Calculated properties

## InGaZnO4 in the amorphous state, O atom (bonded to 1 In, 1 Ga and 1 Zn; 3.40 Å from the defect) at an O vacancy holding one H (charge -1; as H on metal; the missing O was bonded to 3 In and 1 Zn; nearest metals Zn at 1.5 Å, Zn at 1.7 Å, Zn at 1.8 Å, Zn at 2.4 Å and Zn at 3.2 Å)
HSE06 on r2SCAN geometries results
remark: such values missed their lab check; a learned potential made the glass; metals trap two of the electrons, and in HSE06 such forms are almost never as stable as charge +1; includes a lasting rearrangement of the glass
¹⁷O quadrupole coupling constant (C_Q): 4.77 MHz